{"compound": "AlIn4P4As", "space_group": "Cm", "method": "SevenNet-0 (machine-learned potential)", "lowest zone-center optical phonon frequency (negative if imaginary) [1/cm]": 53.95}
{"compound": "HfZrO4", "space_group": "P-4m2", "system": "+4.5% biaxial strain in the (001) plane, other dimensions held", "method": "DFT (PBEsol)", "lowest zone-center optical phonon frequency (negative if imaginary) [1/cm]": -93.74, "direction-averaged optical dielectric constant": 5.422}
{"compound": "antifluorite Li2Te", "system": "under uniaxial strain of +0.75% in the [001] direction", "method": "PBEsol+D3(BJ)", "lowest zone-center optical phonon frequency (negative if imaginary) [1/cm]": 287.3}
{"compound": "Al2GaN3", "space_group": "P3m1", "method": "DFT (PBEsol)", "lowest zone-center optical phonon frequency (negative if imaginary) [1/cm]": 145.4, "direction-averaged optical dielectric constant": 5.011}
{"compound": "MnSrO3", "space_group": "P63/mmc", "method": "DFT (PBE)", "lowest zone-center optical phonon frequency (negative if imaginary) [1/cm]": -71.70}
{"compound": "Mo3NaO9", "space_group": "P6/mmm", "method": "DFT (PBEsol)", "lowest zone-center optical phonon frequency (negative if imaginary) [1/cm]": -76.18}
{"compound": "InMgTe2I", "space_group": "P2/m", "method": "PET-MAD-S 1.6 (machine-learned potential)", "lowest zone-center optical phonon frequency (negative if imaginary) [1/cm]": -42.65}
{"compound": "B1 AgCl", "system": "under biaxial strain of -3% in the (110) plane", "method": "DFT (PBE)", "lowest zone-center optical phonon frequency (negative if imaginary) [1/cm]": 71.43, "direction-averaged optical dielectric constant": 4.997, "orientationally averaged refractive index in the long-wavelength limit": 2.236, "measured": "unstrained AgCl (Fm-3m): electronic permittivity 4 (square of refractive index), refractive index 1.9803 (at 10000 nm, 297.05 K)"}
{"compound": "MnSc2O3S", "space_group": "P-6m2", "method": "PET-OMat-S (machine-learned potential)", "remark": "doubtful: it relaxed to a cell whose proportions differ from the given one's by over 8%", "lowest zone-center optical phonon frequency (negative if imaginary) [1/cm]": 11.95}
{"compound": "PbSnO2", "space_group": "P4mm", "system": "under biaxial strain of -4.5% in the (001) plane", "method": "DFT-LDA", "lowest zone-center optical phonon frequency (negative if imaginary) [1/cm]": 104.4}
{"compound": "chalcopyrite ZnSnP2", "space_group": "I-42d", "method": "MACE-MPA-0 (machine-learned potential)", "lowest zone-center optical phonon frequency (negative if imaginary) [1/cm]": 92.01}
{"compound": "AlGa3N4", "space_group": "P3m1", "system": "+3% equibiaxial strain in (0001), other strain components zero", "method": "r2SCAN meta-GGA", "lowest zone-center optical phonon frequency (negative if imaginary) [1/cm]": 112.9}
{"compound": "Ga4Se3S", "space_group": "P3m1", "method": "PET-OMat-S+D3(BJ) (machine-learned potential)", "lowest zone-center optical phonon frequency (negative if imaginary) [1/cm]": 18.91}
{"compound": "Gd2O2Se", "space_group": "P-3m1", "system": "uniaxial ε_[0001] = +1.5%, ε⊥ = 0", "method": "DFT (PBEsol)", "lowest zone-center optical phonon frequency (negative if imaginary) [1/cm]": 100.3}
{"compound": "Ga4TeSeS2", "space_group": "Fmm2", "method": "SevenNet-0 (machine-learned potential)", "lowest zone-center optical phonon frequency (negative if imaginary) [1/cm]": -72.33}
{"compound": "W3Ta", "space_group": "Pm-3n", "method": "EAM (force field)", "lowest zone-center optical phonon frequency (negative if imaginary) [1/cm]": 103.9}
{"compound": "stannite-type HgCu2GeS4", "system": "under biaxial strain of +0.75% in the (001) plane", "method": "r2SCAN meta-GGA", "lowest zone-center optical phonon frequency (negative if imaginary) [1/cm]": 44.17}
{"compound": "GaCd2Tb", "space_group": "Fm-3m", "method": "MACE-MPA-0 (machine-learned potential)", "lowest zone-center optical phonon frequency (negative if imaginary) [1/cm]": 92.99}
{"compound": "CdAg2", "space_group": "I4/mmm", "system": "under biaxial strain of +0.75% in the (001) plane", "method": "DFT (PBEsol)", "lowest zone-center optical phonon frequency (negative if imaginary) [1/cm]": 124.4}
{"compound": "PdAg2Br4", "space_group": "P4/mmm", "method": "DFT (PBEsol)", "lowest zone-center optical phonon frequency (negative if imaginary) [1/cm]": -83.34}
{"compound": "PbSe", "system": "sheet, on the lattice of SnSe", "method": "DFT (PBE)", "remark": "doubtful: a control may not isolate what it is meant to, or may not be quite as described", "lowest zone-center optical phonon frequency (negative if imaginary) [1/cm]": 37.76}
{"compound": "VCr2O6", "space_group": "P-421m", "method": "PET-OMat-S (machine-learned potential)", "lowest zone-center optical phonon frequency (negative if imaginary) [1/cm]": -76.64}
{"compound": "AuCu5Cl6", "space_group": "P3m1", "method": "SevenNet-0 (machine-learned potential)", "lowest zone-center optical phonon frequency (negative if imaginary) [1/cm]": -83.82}
{"compound": "YbSi", "space_group": "Cmcm", "system": "+1.6% uniaxial strain along [100], other dimensions held", "method": "DFT (PBEsol)", "lowest zone-center optical phonon frequency (negative if imaginary) [1/cm]": 81.78}